Relaxed structures from a DFT study of HfH(NH) adsorbed on Hf/N-terminated HfN(100)

They can include metastable forms and reference structures, such as a clean host or a free molecule. Learned potentials proposed many of the starting structures, and made any amorphous part.

A slab (H2Hf41N41), relaxed in rev-vdW-DF2 with the first 40 atoms held:
84
Lattice="10.1277 0 0 0 10.1277 0 0 0 22.5" pbc="T T F"
N 0.01 0 6
Hf 5.074 0 6
N 3.048 1.013 6
Hf 8.112 1.013 6
Hf 1.023 2.026 6
N 6.087 2.026 6
Hf 4.061 3.038 6
N 9.125 3.038 6
N 2.035 4.051 6
Hf 7.099 4.051 6
Hf 0.01 5.064 6
N 5.074 5.064 6
Hf 3.048 6.077 6
N 8.112 6.077 6
N 1.023 7.089 6
Hf 6.087 7.089 6
N 4.061 8.102 6
Hf 9.125 8.102 6
Hf 2.035 9.115 6
N 7.099 9.115 6
Hf 0.01 0 8.265
N 5.074 0 8.265
Hf 3.048 1.013 8.265
N 8.112 1.013 8.265
N 1.023 2.026 8.265
Hf 6.087 2.026 8.265
N 4.061 3.038 8.265
Hf 9.125 3.038 8.265
Hf 2.035 4.051 8.265
N 7.099 4.051 8.265
N 0.01 5.064 8.265
Hf 5.074 5.064 8.265
N 3.048 6.077 8.265
Hf 8.112 6.077 8.265
Hf 1.023 7.089 8.265
N 6.087 7.089 8.265
Hf 4.061 8.102 8.265
N 9.125 8.102 8.265
N 2.035 9.115 8.265
Hf 7.099 9.115 8.265
N 3.043 1.004 10.544
Hf 8.126 1.002 10.526
Hf 1.035 1.997 10.528
Hf 4.048 3.018 10.53
Hf 7.099 4.051 10.51
Hf 0.022 5.084 10.522
Hf 3.034 6.105 10.518
Hf 6.073 7.101 10.524
Hf 9.157 8.106 10.519
Hf 5.041 10.121 10.528
N 6.089 2.022 10.554
N 9.13 3.042 10.557
N 2.035 4.052 10.556
N 5.066 5.061 10.557
N 8.111 6.081 10.559
N 1.024 7.088 10.582
N 4.055 8.105 10.561
Hf 2.033 9.11 10.627
N 7.101 9.116 10.561
N 0.014 10.124 10.562
Hf 6.1 2.025 12.703
Hf 9.12 3.055 12.701
Hf 2.039 4.045 12.698
Hf 5.08 5.041 12.699
Hf 8.089 6.075 12.702
Hf 7.094 9.116 12.702
N 5.098 0.006 12.806
Hf 10.061 0.04 12.799
Hf 3.085 1.082 12.824
N 1.005 2.05 12.804
N 4.073 3.063 12.846
N 7.099 4.049 12.843
N -0.001 5.048 12.845
N 3.065 6.049 12.769
Hf 4.136 8.059 12.799
N 9.096 8.096 12.77
N 2.035 9.114 12.84
N 8.095 1.019 12.864
Hf 0.987 7.023 12.947
N 6.101 7.078 12.862
H 2.981 0.876 14.827
Hf 2.043 9.126 14.897
N 1.161 7.358 15.059
H 0.816 6.648 15.709

A slab (H2Hf41N41), relaxed in rev-vdW-DF2 with the first 40 atoms held:
84
Lattice="10.1277 0 0 0 10.1277 0 0 0 22.5" pbc="T T F"
N 0.01 0 6
Hf 5.074 0 6
N 3.048 1.013 6
Hf 8.112 1.013 6
Hf 1.023 2.026 6
N 6.087 2.026 6
Hf 4.061 3.038 6
N 9.125 3.038 6
N 2.035 4.051 6
Hf 7.099 4.051 6
Hf 0.01 5.064 6
N 5.074 5.064 6
Hf 3.048 6.077 6
N 8.112 6.077 6
N 1.023 7.089 6
Hf 6.087 7.089 6
N 4.061 8.102 6
Hf 9.125 8.102 6
Hf 2.035 9.115 6
N 7.099 9.115 6
Hf 0.01 0 8.265
N 5.074 0 8.265
Hf 3.048 1.013 8.265
N 8.112 1.013 8.265
N 1.023 2.026 8.265
Hf 6.087 2.026 8.265
N 4.061 3.038 8.265
Hf 9.125 3.038 8.265
Hf 2.035 4.051 8.265
N 7.099 4.051 8.265
N 0.01 5.064 8.265
Hf 5.074 5.064 8.265
N 3.048 6.077 8.265
Hf 8.112 6.077 8.265
Hf 1.023 7.089 8.265
N 6.087 7.089 8.265
Hf 4.061 8.102 8.265
N 9.125 8.102 8.265
N 2.035 9.115 8.265
Hf 7.099 9.115 8.265
Hf 5.075 -0.001 10.509
Hf 8.123 1.026 10.526
Hf 1.019 2.057 10.519
Hf 4.041 3.051 10.523
Hf 7.128 4.063 10.528
Hf 3.02 6.062 10.518
N 8.121 6.071 10.544
Hf 6.107 7.077 10.53
Hf 9.132 8.069 10.528
Hf 2.024 9.101 10.524
N 0.009 0.002 10.56
N 3.044 1.012 10.559
N 6.082 2.03 10.557
N 9.129 3.042 10.562
N 2.037 4.052 10.581
Hf 0.015 5.061 10.627
N 5.073 5.064 10.556
N 1.02 7.083 10.561
N 4.064 8.094 10.557
N 7.103 9.118 10.554
Hf 3.05 0.99 12.702
Hf 6.07 2.021 12.701
Hf 5.08 5.067 12.698
Hf 4.084 8.108 12.699
Hf 7.101 9.128 12.703
Hf 0.008 10.122 12.702
N 5.076 0 12.841
N 1.029 1.996 12.77
N 4.077 3.028 12.846
Hf 9.085 2.961 12.799
N 7.076 4.033 12.805
N 0.011 5.063 12.84
N 3.076 6.094 12.769
Hf 8.043 6.113 12.824
N 6.063 7.101 12.847
Hf 1.066 7.165 12.798
N 9.119 8.126 12.806
N 8.105 0.995 12.864
Hf 2.102 4.016 12.945
N 2.047 9.13 12.863
H 8.251 6.008 14.829
Hf 0.002 5.071 14.897
N 1.769 4.189 15.06
H 2.484 3.84 15.702
